DFT results

(110)-oriented TlAs surface in F-43m, 13.5 Å slab
functional: DFT-PBEsol
electron affinity (EA): 4.5 eV

MgSn3O4 in Pmm2, 2D form, 1 ML
functional: rev-vdW-DF2
remark: doubtful
electron affinity (EA): 2.9 eV